DFT results

When a P4mm BaTiO₃(001) slab between two RuO₂-terminated SrRuO₃(001) electrodes held at the same potential (17 cation planes thick, ending in BaO, cubic perovskite SrRuO3 strained to fit the film, abrupt single-domain model, with Sr in place of all the outermost cations at its top interface, polarized toward the top interface, planes counted from the interface that the polarization points away from) is calculated with r2SCAN+rVV10 (remark: not checked against measurements), the out-of-plane polar shift between the cation and anion sublattices at cation layer 1 is 0.03 Å, the out-of-plane polar shift between the cation and anion sublattices at cation layer 2 is 0.08 Å, the out-of-plane polar shift between the cation and anion sublattices at cation layer 3 is 0.07 Å, the out-of-plane polar shift between the cation and anion sublattices at cation layer 4 is 0.08 Å, the out-of-plane polar shift between the cation and anion sublattices at cation layer 5 is 0.07 Å and the out-of-plane polar shift between the cation and anion sublattices at cation layer 6 is 0.09 Å. We ran PBEsol ΔSCF on r2SCAN geometries on the (Te(Si)–Oᵢ) defect complex in elemental silicon (charge +2, atom: O with 2 Si at 1.60 to 1.63 Å, part of the defect) (remark: such values missed their lab check; one k-point can split like atoms by about 0.3 eV) and found that its O 1s core-level binding energy shift relative to interstitial O in charge state 0 is 0.86 eV. When the reaction Mo(CO)6 → Mo(CO)5* + CO at a full inhibitor layer of 1,2,4-triazole (bound by triazole + OH* → C2H2N3* + H2O; 2.7 per nm²) on amorphous Al₂O₃ with 7.2 OH/nm² (1.11 nm² cell, gas at 10 Pa) is calculated with transition-state theory on r2SCAN+rVV10 (remark: not checked against measurements; one patch of a glass that a learned potential made; the slab has a lower form; with estimated vibrations), the log10(net TOF / s⁻¹) at 150 °C, without competing reactions is -10.3, the log10(net TOF / s⁻¹) at 250 °C, without competing reactions is -8.4 and the log10(net TOF / s⁻¹) at 350 °C, without competing reactions is -7.2. We ran DFT (r2SCAN) on polar orthorhombic (space group No. 29) ZrO₂ co-substituted with Gd (6.25% of cation sites) and Sc (6.25% of cation sites) plus compensating O-site vacancies (3.12% of O sites) (stress-free, one quasi-random Zr28Gd2Sc2O62 cell, single domain, axis 1 the long one and 3 along the polarization as counted from fluorite) (remark: not checked against measurements; a more distorted form of the stress-free polar phase is lower) and found that its piezoelectric charge constant d33 is -1.2 pm/V, its piezoelectric charge constant d31 is -0.8 pm/V, its piezoelectric charge constant d32 is -3.7 pm/V, its piezoelectric charge constant d15 is -1.1 pm/V, its piezoelectric charge constant d24 is 10.3 pm/V and its d33,f (clamped film, along c) is -2.72 pm/V. When a Si dangling bond (backed by two O and one Si) with added OH near the interface of SiO2 on Si(110) (1.4 Å into the amorphous SiO2 from interface 1) is calculated with hybrid DFT (HSE06) (remark: one site in one model), the net magnetic moment (spin only) in charge state 0 is 0.00 μB. We ran DFT (PBEsol) on the band of the Si-O stretch of OH bonded to Si (mixed with the bend of OH bonded to Si; motion of the slab's own bonds; 5 modes per cell) at the reacting site before the step O-H* + HfCl4 → O-HfCl3* + HCl on low-cristobalite SiO₂(101) (single-silanol coverage: 4.9 nm⁻²) (1.6 nm² cell) (remark: such values missed their lab check in r2SCAN+rVV10) and found that its intensity-weighted band centre (harmonic) is 905 cm⁻¹. We ran HSE06 on r2SCAN geometries on an O atom (bonded to 2 In and 1 Zn; 3.67 Å from the defect) at an O vacancy holding one H (charge -1; as H on metal; the missing O was bonded to 1 In, 1 Ga and 2 Zn; nearest metals Zn at 1.7 Å, Ga at 2.0 Å, Zn at 2.3 Å, In at 2.5 Å and Zn at 3.2 Å) in a-InGaZnO₄ (low density, 4.75 g/cc) (remark: such values missed their lab check; a learned potential made the glass; it may ionize in a larger cell; metals trap two of the electrons, and in HSE06 such forms are almost never as stable as charge +1) and found that its nuclear quadrupole coupling constant C_Q of ¹⁷O is -5.75 MHz. We ran r2SCAN+rVV10 on the reaction [C2H5S]* + HfCl4 → Cl* + [C2H5S]HfCl3 at a full inhibitor layer of diethyl disulfide (bound by Et2S2 → 2 C2H5S*; 2.7 per nm²) on clean (110) surface of tungsten (1.48 nm² cell) (remark: not checked against measurements; from a constrained structure, not a true saddle) and found that its apparent barrier (transition state vs. separated reactants) is 0.15 eV and its transition-state energy relative to the adsorbed state is 0.60 eV. We ran PBEsol + Landauer transport on the L12 Al3Sc(111) / 15 O atoms per nm² / L12 Al3Sc(111) junction (listed from the bottom up, close-packed rows parallel, the two leads twinned) (remark: the same calculation in r2SCAN missed its lab check on sharp joins of pure metals; an idealized interface; a lower structure may exist) and found that its area-specific resistance is 45.6 fΩ m², its mean reflection coefficient for electrons is 96.1 % and its Landauer conductance per unit area is 0.02110 ×10¹⁵ S/m². When the point defect W(Sn) in rutile tin(IV) oxide (P4₂/mnm) (charge +2, atom: Sn with 6 O at 2.03 to 2.18 Å, 3.2 Å from the defect) is calculated with DFT (r2SCAN), the net Bader charge on Sn in the ground state is 2.57 e and the defect-induced change in the Bader charge on tin is -0.01 e. We ran DFT (r2SCAN) on interstitial Ti in zinc-blende AlAs (F-43m) and found that its Bader charge of the Ti atom in charge state +2 is 1.15 e and its Bader charge of the Ti atom in charge state +1 is 0.90 e. We ran DD-RSH-CAM on Al on Hf's site in HfZrO4 (Cmmm) (remark: this charge state isn't settled) and found that its shortest Al–O separation, defect charge +3 is 1.72 Å, its distance of the Al atom from the lattice site, charge +3 is 0.57 Å, its shortest Al–O separation, defect charge +2 is 1.80 Å, its distance of the Al atom from the lattice site, charge +2 is 0.33 Å, its shortest Al–O separation, defect charge 0 is 1.90 Å and its distance of the Al atom from the lattice site, charge 0 is 0.12 Å. We ran DFT (r2SCAN) on the Σ5 (210)[001] symmetric tilt grain boundary in rock-salt TaC (remark: not checked against measurements) and found that its work of separation relative to the crystal's relaxed free surfaces is 3.35 J/m2 and its bulk work of separation W_sep for the same planes as the GB is 5.16 J/m2. We ran hybrid DFT (HSE06) on wurtzite Ga₀.₇₅Sc₀.₂₅N with 2.08% Lu on the cation sublattice (stress-free, one quasi-random Ga35Sc12LuN48 cell, single domain) (remark: not checked against measurements) and found that its elastic stiffness constant C11 is 301 GPa, its elastic stiffness constant C12 is 137 GPa, its elastic stiffness constant C13 is 118 GPa, its elastic stiffness constant C33 is 264 GPa and its elastic stiffness constant C44 is 83 GPa. We ran r2SCAN+rVV10 on polar orthorhombic (Pca21) Hf0.5Zr0.5O2 with Ce on 12.5% of the cation sites ((111) film at 0% biaxial strain, one quasi-random Hf14Zr14Ce4O64 cell) and found that its effective coordination number of oxygen is 3.4 and its mean bond length around O is 2.154 Å. We ran r2SCAN+rVV10 on the reaction Ru(EtCp)2 → C14H17Ru* + H* (by C-H scission, on the surface's metal atoms; Ru(EtCp)2 = bis(ethylcyclopentadienyl)ruthenium) at a full inhibitor layer of butanal (bound by butanal → C4H7O* + ½ H2; 5.6 per nm²), less one molecule per cell, on bare TiN(100) surface (1.78 nm² cell) (remark: an unconfirmed saddle) and found that its r‡(C–H) for the reacting atoms is 1.81 Å, its r‡(H–Ti) for the reacting atoms is 2.06 Å and its r‡(C–Ti) for the reacting atoms is 2.26 Å. When MoF6 adsorbed on amorphous Si3N4 with 4.3 NH2 and 4.3 NH per nm² (1.16 nm² cell) is calculated with transition-state theory on HSE06-D3(BJ)//r2SCAN+rVV10 (remark: not checked against measurements; one patch of a glass that a learned potential made; the slab has a lower form), the Arrhenius activation energy E_a,des for desorption of the intact molecule, T = 250 °C is 1.02 eV, the log10 of the molecular desorption rate constant in s⁻¹ at 150 °C is 5.4, the log10 of the molecular desorption rate constant in s⁻¹ at 250 °C is 7.8, the log10 of the molecular desorption rate constant in s⁻¹ at 350 °C is 9.3 and the log10 of the molecular desorption rate constant in s⁻¹ at 450 °C is 10.4. When the oxidation of the Si-Si bond in the SiGe cluster model SiH₂(OH)-Si(SiH₃)(GeH₃)₂ by aqueous H₂O₂ (3 further explicit waters, etchant at 1 mol/L, an alternative to the lowest path found, multistep oxidation) is calculated with LC-ωPBE-D3(BJ)/SMD//B3LYP-D4 (remark: this method missed its lab check), the Gibbs free energy barrier at 25 °C (largest rise from the reactants or any preceding minimum) is 109.8 kJ/mol. When polar orthorhombic Hf₀.₅Zr₀.₅O₂ with Sn substituting for 12.5% of the cations (stress-free, one quasi-random Hf14Zr14Sn4O64 cell, single domain, axis 1 the long one and 3 along the polarization as counted from fluorite) is calculated with hybrid DFT (HSE06) (remark: not checked against measurements), the e33 is -2.26 C m⁻², the e31 is -3.71 C m⁻², the e32 is -2.15 C m⁻², the e15 is -0.57 C m⁻² and the e24 is 0.40 C m⁻². We ran B2GP-PLYP-D3(BJ)//ωB97X-D3(BJ) on the gas-phase dissociative ionization e⁻ + NbEtCl4 → NbEtCl3 + Cl⁺ + 2 e⁻ (remark: not checked against measurements) and found that its 0 K thermochemical limit for the reaction is 16.18 eV. We ran transition-state theory on rev-vdW-DF2//r2SCAN+rVV10 on the etch step *MoF3 + *F → MoF4(g) (the Mo is an adatom, and takes F from the terrace) on Mo(110) + 0.9 F nm⁻² (terrace) (1.12 nm² cell) (remark: not checked against measurements; a structure isn't fully relaxed; the path was followed in a higher electronic state; the products lie above the transition state) and found that its log10 of the barrier-crossing rate constant in s⁻¹ at 25 °C is 5.4, its log10 of the barrier-crossing rate constant in s⁻¹ at 250 °C is 8.5 and its log10 of the barrier-crossing rate constant in s⁻¹ at 600 °C is 10.2. When the reaction O-H* + RuCpEt(CO)2 → O-Ru(C5H5)(CO)2* + C2H6 (RuCpEt(CO)2 = dicarbonyl(cyclopentadienyl)(ethyl)ruthenium) on amorphous Ta₂O₅ with 4.7 OH/nm² (1.27 nm² cell, gas at 10 Pa) is calculated with transition-state theory on HSE06-D3(BJ)//r2SCAN+rVV10 (remark: r2SCAN+rVV10 missed its lab check on sticking probabilities; one patch of a glass that a learned potential made; the slab has a lower form), the log10(net TOF / s⁻¹) at 150 °C, without competing reactions is 0.0, the log10(net TOF / s⁻¹) at 250 °C, without competing reactions is 0.1, the log10(net TOF / s⁻¹) at 350 °C, without competing reactions is -0.2 and the log10(net TOF / s⁻¹) at 450 °C, without competing reactions is -0.4. When V_O near the a-La₂O₃/a-SiO₂ interface (2.4 Å into the amorphous La2O3 from interface 1, total charge +1, reaction: H in the O vacancy → the vacancy + H on a nearby anion) is calculated with DFT (r2SCAN) (remark: one path at one site in one model; may include a change elsewhere in the stack; a lower spin state wasn't relaxed; not checked against measurements), the forward activation energy is 2.38 eV, the activation energy for the reverse reaction, E_a,r is 0.64 eV and the reaction energy ΔE_r (E_FS − E_IS) is 1.74 eV. We ran r2SCAN-D4//ωB97X-D3(BJ) on the gas-phase ion-pair formation e⁻ + BCl(OMe) → B(OMe)⁺ + Cl⁻ + e⁻ (remark: not checked against measurements) and found that its 0 K thermochemical limit for the reaction is 8.64 eV.